Simulation summary

| Crystal | System | Method | Remark | Result |
|---|---|---|---|---|
| Fe in place of Ti at the 180° domain wall on (100) in tetragonal BaTiO3 | with a and b clamped to SrTiO3, charge -1, defect at (0.5, 0.5, 0.5) of the non-polar parent's cell, one defect per 65 Å² of wall | r2SCAN+rVV10 | not checked against measurements; uncorrected for its images' field, which can attract the wall | binding energy of the defect to the domain wall, positive for attraction 0.010 eV; absolute energy difference between the two domains 0.000 eV |
| proton bound to O at the 180° domain wall on (100) in tetragonal BaTiO3 | under SrTiO$_3$ epitaxial constraint on a and b, charge state +1, defect at (0.5, 0, 0.5) in paraelectric-cell coordinates, wall area per defect 65 Å² | PBEsol on r2SCAN+rVV10 geometries | not checked against measurements; uncorrected for its images' field, which can attract the wall | binding energy of the defect to the domain wall, positive for attraction 0.013 eV; absolute energy difference between the two domains 0.000 eV |
| substitutional N atom occupying the O site at the (11-20) wall between 180° domains in R3c LiNbO$_3$ | Y wall, q = -1, defect at rhombohedral fractional coordinates (0.625, 0.875, 0.25) of the non-polar parent, wall area per defect 82 Å² | PBEsol on r2SCAN+rVV10 geometries | not checked against measurements; the two domains differ here, though by symmetry they shouldn't; uncorrected for its images' field, which can attract the wall | binding energy of the defect to the domain wall, positive for attraction -0.013 eV; absolute energy difference between the two domains 0.032 eV |
| V_O at the 180° (010) domain wall in orthorhombic Pca2_1 HfO$_2$ | Pbca-like wall, tetragonal distortion reversed, polar layers in registry, charge state +2, defect at (0.25, 0.25, 0.25) in the nonpolar parent cell, 4-fold coordinated O site, one defect per 53 Å² of wall area | PBEsol on r2SCAN+rVV10 geometries | not checked against measurements; uncorrected for its images' field, which can attract the wall | binding energy of the defect to the domain wall, positive for attraction -0.003 eV; absolute energy difference between the two domains 0.000 eV |
| H⁺ attached to O at the 180° (100) DW in polar o-phase ZrO$_2$ (Pca2_1) | with the tetragonal pattern reversed and the polar layers in register, charge +1, defect at (0.25, 0.75, 0.25) of the non-polar parent's cell, 3-fold O site, one defect per 51 Å² of wall | r2SCAN+rVV10 | not checked against measurements; uncorrected for its images' field, which can attract the wall | binding energy of the defect to the domain wall, positive for attraction 0.315 eV; absolute energy difference between the two domains 0.002 eV |
| Y_Hf–V_O pair at the 180° domain wall lying in the (010) plane of the polar o-phase (Pca2₁) of Hf$_{0.5}$Zr$_{0.5}$O$_2$ | with the tetragonal pattern reversed and the polar layers in register, which is locally Pbca, cations ordered in planes that alternate along c, charge +1, defect at (0, 0, 0) and (0.25, -0.25, -0.25) of the non-polar parent's cell, 3-fold O site, one defect per 53 Å² of wall | HSE06 on r2SCAN+rVV10 geometries | not checked against measurements; the defect partly reverses its neighbours; the defect changes its form as the wall passes; a layer can be half reversed, so the wall's places are only nominal; the defect's form is only metastable; uncorrected for its images' field, which can attract the wall | binding energy of the defect to the domain wall, positive for attraction -0.059 eV |
| Zr-doped 180° (010) domain wall (Zr on the Hf site) in the polar orthorhombic Pca2_1 phase of HfO$_2$ | with the tetragonal pattern reversed and the polar layers in register, which is locally Pbca, at -2% biaxial strain across the polar axis, charge 0, defect at (0, 0, 0) of the non-polar parent's cell, one defect per 52 Å² of wall | r2SCAN on r2SCAN+rVV10 geometries | not checked against measurements | binding energy of the defect to the domain wall, positive for attraction 0.002 eV; absolute energy difference between the two domains 0.000 eV |
| a vacancy of O at the 180° domain wall on (010) in polar orthorhombic (Pca21) Hf0.5Zr0.5O2 | with the tetragonal pattern kept and the polar layers in register, cations ordered in planes that alternate along c, charge 0, defect at (0.25, 0.75, 0.25) of the non-polar parent's cell, 3-fold O site, one defect per 53 Å² of wall | r2SCAN+rVV10 | not checked against measurements | binding energy of the defect to the domain wall, positive for attraction 0.074 eV; absolute energy difference between the two domains 0.028 eV |
| Sr_Al at the 180° (10-10) domain wall in wurtzite AlN | IDB* boundary (zigzag), defect carrying charge -1, sheet density of one defect per 93 Å² | HSE06 on r2SCAN+rVV10 geometries | not checked against measurements; a deeper place may be missing; uncorrected for its images' field, which can attract the wall | binding energy of the defect to the domain wall, positive for attraction 0.087 eV |
| Y_Hf–V_O pair at the 180° domain wall lying in the (010) plane of the polar o-phase (Pca2₁) of HfO$_2$ | tetragonal distortion in antiphase across a Pbca-like boundary, polar layers not offset, net charge +1, pair at nonpolar parent coordinates (0, 0, 0) and (0.25, -0.25, -0.25), O site of coordination number 3, 53 Å² of boundary per pair | LDA on r2SCAN+rVV10 geometries | not checked against measurements; uncorrected for its images' field, which can attract the wall | binding energy of the defect to the domain wall, positive for attraction 0.004 eV; absolute energy difference between the two domains 0.205 eV |
| Gd-doped 180° (100) domain wall (Gd on the Hf site) in the polar orthorhombic Pca2_1 phase of HfO$_2$ | defect at (0, 0, 0) of the nonpolar prototype cell, charge state -1, one per 51 Å² of a wall that preserves the tetragonal pattern and polar-layer registry | HSE06 on r2SCAN+rVV10 geometries | not checked against measurements; the fixed cell favours places midway through a step; uncorrected for its images' field, which can attract the wall | binding energy of the defect to the domain wall, positive for attraction 0.096 eV |
| N-doped 180° (100) domain wall (N on the O site) in the polar orthorhombic Pca2_1 phase of HfO$_2$ | no sign change of the tetragonal X$_2$⁻ mode, polar layers in register, net charge -1, defect at fractional position (0.25, 0.75, 0.25) of the nonpolar parent, O site with CN = 3, wall area 51 Å² per defect | HSE06 on r2SCAN+rVV10 geometries | not checked against measurements; the fixed cell favours places midway through a step; uncorrected for its images' field, which can attract the wall | binding energy of the defect to the domain wall, positive for attraction 0.073 eV |